Simulation summary

Within r2SCAN, a (10-14)-oriented surface of CaPb(BO$_{3}$)$_{2}$ [R-3] is found to have a surface energy σ of 0.79 J/m^2. Zn$_{3}$O$_{2}$S [P1] was studied in r2SCAN+rVV10, where its net spin moment equals 0.00 μ_B/atom.